Calculated properties

a shorted capacitor of polar (Pca21) Hf0.5Zr0.5O2 (001) between NiO2-ended LaNiO3(001) electrodes, 8 cation planes thick, ordered alloy, cubic perovskite LaNiO3 strained to fit the film, abrupt single-domain model, polarization counted from cubic fluorite / spin-polarized r2SCAN+rVV10 on geometries relaxed without spin (remark: the same calculation in r2SCAN+rVV10 missed its lab check; the electrode is strained by up to 6.2%; an electrode reconstructed; a band edge is near the Fermi level in r2SCAN+rVV10, so carriers may spill into the film; includes any change in the interface's bonding) / change in the electron barrier on polarization switching (pointing away from the electrode minus toward it): 0.35 eV
third intermediate in the aqueous cleavage of the Si-O bond of Si(OSiH3)F2-OSiH3 (a cluster model of SiO2) by NH3, 3 further explicit waters, etchant at 1 mol/L, associative path; at this point: adduct / B3LYP-D4/C-PCM / Si-O distance (bond to the leaving group): 1.915 Å / Si-N distance (new bond): 1.968 Å / angle between the new bond and the bond to the leaving group: 85 degrees
non-crystalline In–Ga–Zn oxide with [In]:[Ga]:[Zn] = 1:3:2, In atom (neighbours O at 2.06, 2.09, 2.16 and 2.24 Å; H at 2.25 Å; nearest metal Zn at 3.06 Å; 2.02 Å from the defect) at an O vacancy holding one H (charge 0; as H on metal; the missing O was bonded to 2 In and 1 Ga; nearest metals In at 1.7 Å, In at 2.0 Å, Ga at 2.2 Å, Zn at 3.4 Å and Zn at 3.5 Å) / LAK on r2SCAN geometries (remark: not checked against measurements; a learned potential made the glass; the isotropic part lacks core polarization; this form is never the stable one in HSE06) / isotropic ¹¹⁵In hyperfine coupling: 449 MHz / principal ¹¹⁵In hyperfine value (smallest in size): 419 MHz / principal ¹¹⁵In hyperfine value (middle in size): 423 MHz / principal ¹¹⁵In hyperfine value (largest in size): 505 MHz
gas-phase reaction ZnMe(NHiPr) → ZnMe(NH2) + propene / PBE0-D3(BJ) (remark: not checked against measurements) / activation enthalpy at 298 K (one step): 253.7 kJ/mol / activation entropy at 298 K and 1 bar (one step): -12 J/(mol K)
the gas-phase reaction Al(CH3CH(CH3)O)(CH3)2 + Si(OH)(OSiH3)3 → Al(OSi(OSiH3)3)(CH3)2 + CH3CH(CH3)OH, second reactant: a molecular model of a lone silanol; surface modeled: silica / ωB97X-D3(BJ) (remark: the new group bends back onto the metal, which a surface may not allow) / Al-O distance (new bond in the first product): 1.73 Å / Al-O Mayer bond order (new bond in the first product): 1.01 / Hirshfeld charge on the Al in the first product: 0.56 e
two-atom system of uncharged V and Ni in free space, lowest electronic state found, relative to the separate atoms / scalar-relativistic PBE0 (remark: not checked against measurements) / interaction energy (1.8 Å apart): -0.564 eV / interaction energy (2 Å apart): -1.181 eV
one Mn atom on free-standing monolayer h-BN with a four-atom hole (one N and its three neighbours) whose 6 rim atoms are replaced by O, where it lands, in a periodic sheet of 68 atoms / r2SCAN+rVV10 / highest filled level relative to the vacuum (on the atom's side): -3.70 eV / lowest empty level relative to the vacuum (on the atom's side): -2.08 eV
bare Ru(0001) surface, surface Ru atom (bonded to 9 Ru, and to C of the adsorbate; 0.1 Å above the adsorbate-free surface's top heavy atom; one of 3 alike) beside intact adsorbed CF, coverage 0.99 per nm² / RPBE ΔSCF on r2SCAN+rVV10 geometries (remark: its lab check passed, but had no case like this) / core-level Ru 3d5/2 binding energy (from the Fermi level, calibrated to one measured line): 279.73 eV / core-level Ru 3d5/2 binding-energy shift (relative to the substrate's own line): -0.26 eV
Ag at the Mo(110)/TiN(111) coincidence interface with Ti-terminated TiN, one solute atom per 0.98 nm², matched at 14:13 surface cells, rotated by 0.8°, TiN strained by 0.2% and -2.7% / r2SCAN (remark: not checked against measurements; an idealized interface, with no sites tried inside the TiN) / segregation energy from a substitutional site in bulk Mo (negative if bound) (most stable site): -0.69 eV
hydrogenated amorphous silicon carbide (SiC:H) with 42% H (modelled as Si40C44H60), one N2 molecule / transition-state theory on PBE0-D3(BJ) on r2SCAN+rVV10 geometries (remark: not checked against measurements; the glass is a bond-switching model; uncertain by an order of magnitude or more; a real film may be far more permeable; in some cells the top is approximate, as no saddle converged) / log10 of the permeability in mol/(m s Pa) (dilute gas, 25 °C, median over 5 cells): -48.2 / log10 of the permeability in mol/(m s Pa) (dilute gas, 200 °C, median over 5 cells): -36.1 / log10 of the permeability in mol/(m s Pa) (dilute gas, 400 °C, median over 5 cells): -29.9
hydroxylated (-111) surface of monoclinic HfO2 with 2.3 terminal and 2.3 bridging OH groups per nm², I atom (in HfI3; bonded to Hf) of reacted HfI4 (split into HfI3 (on Hf and O) and I (on Hf)), coverage 0.76 per nm² / r2SCAN+rVV10 (remark: other products may be lower) / bond length I-Hf: 2.73 Å / height above the adsorbate-free surface's top heavy atom: 2.8 Å
ZrCp(NMe2)3 adsorbed on TiN(111), with a full layer of O in the places of the next N, and H on one O in three, coverage 0.62 per nm², intact / vdW-DF2 (remark: not checked against measurements; an idealized termination; at best metastable, as a reacted form is lower in r2SCAN+rVV10) / adsorption energy (negative if bound): -1.07 eV
non-crystalline In–Ga–Zn oxide with [In]:[Ga]:[Zn] = 2:1:1, O atom (bonded to 2 In and 1 Zn; to 2 In and 2 Zn without the defect; 3.30 Å from the defect) at an O vacancy holding one H (charge -1; as H on metal; the missing O was bonded to 4 In; nearest metals In at 1.9 Å, In at 2.4 Å, In at 2.7 Å, In at 2.9 Å and In at 3.5 Å) / r2SCAN (remark: such values missed their lab check; a learned potential made the glass; it may ionize in a larger cell; metals trap two of the electrons, and in HSE06 such forms are almost never as stable as charge +1) / quadrupole coupling C_Q of ¹⁷O: 4.44 MHz / field-gradient asymmetry η: 0.72
third intermediate in the aqueous cleavage of the Si-N bond of Si(NH2)2F-NHSiH3 (a cluster model of silicon nitride) by HF, 2 further explicit waters, etchant at 1 mol/L, associative path; at this point: adduct / B3LYP-D4/C-PCM / Si-N distance (bond to the leaving group): 1.921 Å / Si-O distance (new bond): 1.724 Å / angle between the new bond and the bond to the leaving group: 93 degrees
Ge(100)-(2×1):H with one H per dimer atom, etch step (*Ge)2(*GeH)GeH + CF2(g) → (*Ge)2GeH-CF2-*GeH (CF2 inserting into the Ge-Ge dimer bond), 1.28 nm² cell / HSE06-D3(BJ)//r2SCAN+rVV10 (remark: r2SCAN+rVV10 missed its lab check on barriers) / activation barrier (from the adsorbed state): 0.76 eV / transition-state energy (relative to the separated reactants): 0.60 eV / reverse barrier: 2.66 eV / overall barrier (largest rise from any state to a later one): 0.76 eV
amorphous SiO2 surface with an OH density of 4.1 nm⁻², reaction O-H* + Si(OEt)4 → O-Si(OEt)3* + EtOH (first ligand exchange), 1.45 nm² cell / transition-state theory on HSE06-D3(BJ)//r2SCAN+rVV10 (remark: r2SCAN+rVV10 missed its lab check on barriers; one patch of a glass that a learned potential made) / log10 of the rate constant of crossing the barrier in s⁻¹ (from the adsorbed state, 100 °C): -6.6 / log10 of the rate constant of crossing the barrier in s⁻¹ (from the adsorbed state, 200 °C): -2.6 / log10 of the rate constant of crossing the barrier in s⁻¹ (from the adsorbed state, 300 °C): 0.1 / log10 of the rate constant of crossing the barrier in s⁻¹ (from the adsorbed state, 400 °C): 2.0
the gas-phase dissociative ionization e⁻ + InMeBr → InBr⁺ + CH3 + 2 e⁻ / PBE0-D3(BJ)//ωB97X-D3(BJ) (remark: not checked against measurements) / thermochemical threshold energy at 0 K: 9.79 eV
gas-phase dissociative electron attachment e⁻ + aniline → Ph + NH2⁻ / PBE0-D3(BJ)//ωB97X-D3(BJ) (remark: not checked against measurements) / thermochemical threshold energy at 0 K: 3.86 eV
180° wall with an (110) wall plane in the polar o-phase (Pca2_1) of Hf0.5Zr0.5O2, with the tetragonal pattern reversed and the polar layers shifted by half a cell, cations ordered in planes that alternate along c / r2SCAN+rVV10 / mean bond length of Hf (inside a domain): 2.144 Å / mean bond length of Zr (inside a domain): 2.160 Å / mean bond length of Hf (at the wall): 2.146 Å / mean bond length of Zr (at the wall): 2.162 Å / mean bond length of Hf (at the moving wall's transition state): 2.154 Å / mean bond length of Zr (at the moving wall's transition state): 2.161 Å
gas-phase dissociation Hf(OtBu)4⁺ → Hf(OtBu)3 + OtBu⁺ (rearranged) / ωB97M-V//ωB97X-D3(BJ) (remark: not checked against measurements) / dissociation energy at 0 K: 2.57 eV
gas-phase dissociative electron attachment e⁻ + Hf(NH2)2(NMe2) → Hf(NH2)(NMe2) + NH2⁻ / B2GP-PLYP-D3(BJ)//ωB97X-D3(BJ) (remark: not checked against measurements) / thermochemical threshold energy at 0 K: 3.63 eV
an isolated pair of neutral Mg and Lu atoms, lowest electronic state found, spin-unrestricted / scalar-relativistic PBE0 (remark: unlike r2SCAN's) / net number of unpaired spins (2 Å apart): 3 / net number of unpaired spins (2.2 Å apart): 3
wurtzite aluminium nitride (space group No. 186), native aluminum interstitial, charge +1, atom: Al with 3 N at 1.82 to 1.91 Å and 6 Al at 2.36 to 2.49 Å, part of the defect / r2SCAN / Bader charge of Al (ground state): 0.97 e / change in the Bader charge of Al (from the perfect crystal): -1.43 e
cluster of 3 Ag atoms on adsorbate-free Si(100) in the p(2×2) buckled-dimer reconstruction, lowest form found, unreacted with the surface / rev-vdW-DF2 (remark: the same calculation in r2SCAN+rVV10 missed its lab check; may include a change of the surface itself) / binding energy per atom against isolated adatoms (positive if bound): 0.08 eV / energy to detach one atom as an isolated adatom: 0.07 eV / energy per atom relative to the bulk metal: 0.29 eV / binding energy per atom against free atoms (positive if bound): 2.47 eV
gas-phase bond fission of ZrOBr yielding ZrO + Br / r2SCAN-D4//ωB97X-D3(BJ) (remark: not checked against measurements; a ground state's spin is unsure) / bond dissociation energy at 0 K: 4.33 eV
gas-phase reaction BH2OH → BH2O + H / CCSD(T)//PBE0-D3(BJ) (remark: not checked against measurements; a large T1 diagnostic) / reaction enthalpy at 298 K: 425.2 kJ/mol
a-InGaZnO4 (low density, 5.24 g/cc), Ga atom (bonded to 5 O; 3.75 Å from the defect) at interstitial H (charge -1; as H on metal; nearest metals Zn at 1.7 Å, Zn at 1.8 Å, Zn at 3.5 Å, Ga at 3.6 Å and In at 3.7 Å) / LAK on r2SCAN geometries (remark: such values missed their lab check; a learned potential made the glass; usually not the lowest form at this charge; includes a lasting rearrangement of the glass) / quadrupole coupling C_Q of ⁷¹Ga: -5.4 MHz
gas-phase reaction HN(CH3)2 + SiF(OSiH3)3 → HF + Si(OSiH3)3(N(CH3)2), second reactant: a molecular model of a fluoride; surface modeled: silica / ωB97M-V//ωB97X-D3(BJ) (remark: not checked against measurements) / reaction enthalpy at 298 K: 77.2 kJ/mol / Gibbs energy of reaction at 100 °C and 1 bar: 84.8 kJ/mol / Gibbs energy of reaction at 200 °C and 1 bar: 87.1 kJ/mol / Gibbs energy of reaction at 300 °C and 1 bar: 89.2 kJ/mol / Gibbs energy of reaction at 400 °C and 1 bar: 91.3 kJ/mol
H at the Σ3 (112)[1-10] symmetric tilt grain boundary in bcc Mo, one solute atom per 0.73 nm² / r2SCAN (remark: this method missed its lab check) / segregation energy from an interstitial site in bulk Mo (negative if bound) (most stable site): -0.56 eV
tetragonal CaIrSi3 (space group No. 107), r2SCAN structure / r2SCAN + Boltzmann transport with a constant mean free path (remark: not checked against measurements) / transverse orbital magnetoresistance Δρ/ρ (averaged over three axes, with field times mean free path at 100 T nm): 1.3 % / transverse orbital magnetoresistance Δρ/ρ (averaged over three axes, with field times mean free path at 1000 T nm): 35 % / longitudinal orbital magnetoresistance Δρ/ρ (averaged over three axes, with field times mean free path at 100 T nm): 0.46 % / longitudinal orbital magnetoresistance Δρ/ρ (averaged over three axes, with field times mean free path at 1000 T nm): 13 %
gaseous Mo(C6H6)2⁺, doublet, cation of: bis(benzene)molybdenum / ωB97X-D3(BJ) / Hirshfeld charge on the Mo atom: 0.43 e / Hirshfeld charge on each benzene ligand: 0.29 e / Hirshfeld spin population on the Mo atom: 0.85 / Hirshfeld spin population on each benzene ligand: 0.08
HfF4 (100), reaction HfBr* + F* + HBr(g) → HfBr2* + HF(g) at a top Hf atom (originally bonded to 6 F), 1.52 nm² cell / rev-vdW-DF2//r2SCAN+rVV10 (remark: not checked against measurements; a state may be metastable) / reaction energy of the ligand's uptake: 0.47 eV